Relaxed structures from a DFT study of Ru(EtCp)2 adsorbed on bare Ti(0001)

They can include metastable forms and reference structures, such as a clean host or a free molecule. Learned potentials proposed many of the starting structures, and made any amorphous part.

A slab (C14H18RuTi64, net moment 8.4 μB), relaxed in r2SCAN+rVV10 with the first 32 atoms held:
97
Lattice="11.7103 0 0 -5.8552 10.1414 0 0 0 31" pbc="T T F"
Ti 0 1.69 5
Ti 2.928 1.69 5
Ti 5.855 1.69 5
Ti 8.783 1.69 5
Ti -1.464 4.226 5
Ti 1.464 4.226 5
Ti 4.391 4.226 5
Ti 7.319 4.226 5
Ti -2.928 6.761 5
Ti 0 6.761 5
Ti 2.928 6.761 5
Ti 5.855 6.761 5
Ti -4.391 9.296 5
Ti -1.464 9.296 5
Ti 1.464 9.296 5
Ti 4.391 9.296 5
Ti 1.464 0.845 7.313
Ti 4.391 0.845 7.313
Ti 7.319 0.845 7.313
Ti 10.246 0.845 7.313
Ti 0 3.381 7.313
Ti 2.928 3.381 7.313
Ti 5.855 3.381 7.313
Ti 8.783 3.381 7.313
Ti -1.464 5.916 7.313
Ti 1.464 5.916 7.313
Ti 4.391 5.916 7.313
Ti 7.319 5.916 7.313
Ti -2.928 8.451 7.313
Ti 0 8.451 7.313
Ti 2.928 8.451 7.313
Ti 5.855 8.451 7.313
Ti 5.84 1.512 9.597
Ti 7.556 4.313 9.632
Ti 8.672 1.732 9.702
Ti -0.14 1.801 9.736
Ti 1.441 4.137 9.737
Ti 4.221 4.275 9.653
Ti 5.86 6.534 9.685
Ti 0.008 6.876 9.712
Ti -4.401 9.276 9.659
Ti 4.42 9.269 9.732
Ti -1.316 4.338 9.805
Ti 3.022 6.754 9.765
Ti -1.607 9.348 9.798
Ti 1.528 9.349 9.813
Ti -3.016 6.929 9.895
Ti 3.007 1.788 9.965
Ti 5.922 3.375 11.448
Ti 1.387 5.925 11.823
Ti 5.975 8.163 11.811
Ti 1.132 0.734 11.877
Ti 10.083 0.752 11.874
Ti 9.008 3.395 11.873
Ti -1.472 6.078 11.945
Ti 2.933 8.383 11.929
Ti -0.053 8.558 11.921
Ti 7.328 1.026 12.03
Ti 7.276 5.771 12.022
Ti 0.162 3.326 12.107
Ti 4.678 1.04 12.16
Ti 2.989 3.684 12.204
Ti 4.482 5.837 12.197
Ti -3.026 8.804 12.201
Ru 2.669 1.596 13.466
C 5.913 2.562 13.516
C 5.835 4.145 13.481
C -0.12 0.302 13.583
C -5.005 9.26 13.578
H 10.563 0.031 13.921
C 4.392 4.468 13.903
H 6.196 8.3 13.874
H 6.853 2.248 14.015
H -0.86 2.981 14.127
H 4.531 6.665 14.058
H 6.592 4.577 14.167
C 4.692 2.088 14.296
C 0.553 1.355 14.407
C -3.85 9.697 14.412
C 3.784 3.22 14.479
C 4.3 5.751 14.705
H 2.144 5.99 14.735
H -3.139 8.977 14.819
C -0.303 2.466 14.951
C 1.68 0.78 15.12
H 4.886 1.418 15.132
H 1.157 4.019 15.225
H 3.271 3.34 15.428
H 5.139 5.792 15.415
C 2.995 6.055 15.419
H -1.132 2.004 15.51
C 0.389 3.509 15.805
H 3.011 7.067 15.828
H 1.997 1.027 16.127
H -0.326 4.257 16.152
H 2.826 5.36 16.244
H 0.86 3.059 16.681

The free adsorbate (C14H18Ru), relaxed in r2SCAN+rVV10:
33
C14H18Ru
Ru 0.498 -0.82 -0.32
C 2.465 -0.156 -0.973
C 1.749 0.968 -0.449
C 1.454 2.235 -1.188
C 0.227 2.983 -0.683
C 1.467 0.682 0.927
C 2 -0.606 1.241
C 2.621 -1.124 0.065
H 2.828 -0.246 -1.986
H 2.33 2.892 -1.118
H 1.336 2 -2.25
H 0.039 3.874 -1.285
H 0.355 3.306 0.351
H -0.655 2.342 -0.727
H 0.946 1.332 1.612
H 1.947 -1.098 2.2
H 3.118 -2.078 -0.024
C -1.087 -2.204 0.246
C -1.661 -0.912 0.012
C -2.463 -0.095 0.976
C -2.064 -0.285 2.434
C -1.401 -0.579 -1.357
C -0.673 -1.65 -1.958
C -0.478 -2.657 -0.964
H -1.105 -2.745 1.179
H -2.37 0.959 0.7
H -3.523 -0.348 0.854
H -1.005 -0.059 2.572
H -2.231 -1.313 2.761
H -2.648 0.367 3.086
H -1.719 0.327 -1.851
H -0.333 -1.694 -2.981
H 0.036 -3.596 -1.103

A slab (C14H18RuTi64, net moment 8.8 μB), relaxed in rev-vdW-DF2 with the first 32 atoms held:
97
Lattice="11.6682 0 0 -5.8341 10.1049 0 0 0 30.8884" pbc="T T F"
Ti 0 1.684 4.982
Ti 2.917 1.684 4.982
Ti 5.834 1.684 4.982
Ti 8.751 1.684 4.982
Ti -1.459 4.211 4.982
Ti 1.459 4.211 4.982
Ti 4.375 4.211 4.982
Ti 7.293 4.211 4.982
Ti -2.917 6.737 4.982
Ti 0 6.737 4.982
Ti 2.917 6.737 4.982
Ti 5.834 6.737 4.982
Ti -4.375 9.262 4.982
Ti -1.459 9.262 4.982
Ti 1.459 9.262 4.982
Ti 4.375 9.262 4.982
Ti 1.459 0.842 7.287
Ti 4.375 0.842 7.287
Ti 7.293 0.842 7.287
Ti 10.209 0.842 7.287
Ti 0 3.369 7.287
Ti 2.918 3.369 7.287
Ti 5.834 3.369 7.287
Ti 8.751 3.369 7.287
Ti -1.459 5.895 7.287
Ti 1.459 5.895 7.287
Ti 4.375 5.895 7.287
Ti 7.293 5.895 7.287
Ti -2.917 8.421 7.287
Ti 0 8.421 7.287
Ti 2.918 8.421 7.287
Ti 5.834 8.421 7.287
Ti 5.818 1.488 9.512
Ti 8.643 1.716 9.628
Ti 4.159 4.285 9.584
Ti 7.521 4.288 9.557
Ti 5.833 6.485 9.592
Ti -0.044 6.868 9.632
Ti -4.379 9.3 9.602
Ti -0.152 1.826 9.701
Ti 1.43 4.114 9.683
Ti -1.335 4.359 9.672
Ti 3.018 6.794 9.704
Ti -1.604 9.297 9.704
Ti 1.512 9.281 9.699
Ti 4.38 9.264 9.701
Ti 3.004 1.786 9.796
Ti -3.05 6.923 9.839
Ti 5.837 3.336 11.347
Ti 8.946 3.368 11.746
Ti 1.394 5.939 11.709
Ti 5.986 8.094 11.68
Ti -1.472 6.024 11.848
Ti -0.051 8.546 11.819
Ti 1.151 0.827 11.854
Ti 10.033 0.798 11.852
Ti 7.286 0.956 11.915
Ti 7.178 5.69 11.94
Ti 2.871 8.402 11.887
Ti 0.025 3.478 11.998
Ti 4.631 1.03 12.066
Ti 4.397 5.777 12.147
Ti 2.94 3.595 12.184
Ti -2.994 8.789 12.163
C 5.911 2.518 13.408
C 5.805 4.096 13.385
C -0.133 0.27 13.534
Ru 2.667 1.458 13.507
C -5.018 9.175 13.457
H 6.11 8.194 13.698
H 4.627 10.085 13.774
H 6.887 2.204 13.866
C 4.372 4.398 13.855
H 6.595 4.549 14.041
H 4.444 6.611 14.001
C 4.729 2.018 14.23
H -0.887 2.848 14.293
C -3.868 9.522 14.349
C 3.798 3.134 14.441
C 0.489 1.206 14.509
C 4.268 5.683 14.659
H -3.185 8.748 14.732
H 2.098 5.851 14.773
C 1.624 0.586 15.144
H 4.965 1.338 15.057
C -0.341 2.308 15.106
H 5.14 5.752 15.342
H 3.307 3.243 15.413
H 1.137 3.858 15.387
C 2.979 5.949 15.427
H 10.505 1.829 15.679
H 2.979 6.971 15.833
C 0.389 3.316 15.98
H 1.993 0.801 16.149
H 2.871 5.251 16.27
H -0.317 4.053 16.391
H 0.899 2.83 16.826

A slab (C14H18RuTi64, net moment 1.1 μB), relaxed in vdW-DF2 with the first 32 atoms held:
97
Lattice="11.8977 0 0 -5.9488 10.3037 0 0 0 31.496" pbc="T T F"
Ti 0 1.717 5.08
Ti 2.975 1.717 5.08
Ti 5.949 1.717 5.08
Ti 8.924 1.717 5.08
Ti -1.487 4.294 5.08
Ti 1.487 4.294 5.08
Ti 4.461 4.294 5.08
Ti 7.436 4.294 5.08
Ti -2.975 6.869 5.08
Ti 0 6.869 5.08
Ti 2.975 6.869 5.08
Ti 5.949 6.869 5.08
Ti -4.461 9.445 5.08
Ti -1.487 9.445 5.08
Ti 1.487 9.445 5.08
Ti 4.461 9.445 5.08
Ti 1.487 0.859 7.43
Ti 4.461 0.859 7.43
Ti 7.436 0.859 7.43
Ti 10.41 0.859 7.43
Ti 0 3.435 7.43
Ti 2.975 3.435 7.43
Ti 5.949 3.435 7.43
Ti 8.924 3.435 7.43
Ti -1.487 6.011 7.43
Ti 1.487 6.011 7.43
Ti 4.461 6.011 7.43
Ti 7.436 6.011 7.43
Ti -2.975 8.586 7.43
Ti 0 8.586 7.43
Ti 2.975 8.586 7.43
Ti 5.949 8.586 7.43
Ti 5.931 1.531 9.719
Ti 7.63 4.377 9.724
Ti 8.807 1.733 9.824
Ti 4.254 4.337 9.821
Ti -1.399 4.461 9.819
Ti 5.922 6.619 9.786
Ti -0.049 6.984 9.826
Ti -4.476 9.515 9.817
Ti 3.028 1.79 9.939
Ti -0.153 1.852 9.909
Ti 1.47 4.206 9.872
Ti 3.071 6.91 9.892
Ti 1.514 9.444 9.869
Ti -1.626 9.467 9.894
Ti 4.451 9.457 9.903
Ti -3.14 7.063 10.025
Ti 5.997 3.392 11.645
Ti 9.082 3.464 11.934
Ti 1.427 6.058 11.95
Ti 6.079 8.25 11.913
Ti 10.209 0.849 12.113
Ti 7.419 0.908 12.135
Ti -0.046 3.617 12.149
Ti -1.543 6.172 12.071
Ti 2.909 8.56 12.094
Ti -0.066 8.699 12.055
Ti 1.144 0.877 12.152
Ti 7.29 5.814 12.159
Ti 4.685 1.022 12.291
Ti 2.918 3.619 12.436
Ti 4.43 5.847 12.388
Ti -3.082 8.941 12.368
C 5.862 4.163 13.732
Ru 2.722 1.4 13.797
C 5.99 2.581 13.785
C -5.201 9.326 13.791
C 11.708 0.234 13.928
H 6.172 8.349 13.997
H 4.678 10.271 14.054
H 6.952 2.258 14.211
C 4.404 4.456 14.18
H 6.619 4.635 14.386
H 4.414 6.657 14.381
C 4.822 2.099 14.603
C -4.049 9.631 14.698
C 3.865 3.179 14.78
H -1.014 2.704 14.922
C 0.354 1.059 15.028
C 4.266 5.74 15.018
H 2.08 5.84 15.146
H -3.384 8.854 15.066
H 5.005 1.373 15.388
C 1.551 0.48 15.52
C -0.463 2.145 15.691
H 3.298 3.258 15.699
H 5.118 5.802 15.714
C 2.953 5.954 15.794
H 1.021 3.708 15.986
H 2.927 6.961 16.216
H 10.655 1.647 16.289
H 2.024 0.734 16.46
C 0.307 3.137 16.579
H 2.867 5.245 16.62
H -0.384 3.844 17.043
H 0.851 2.629 17.38
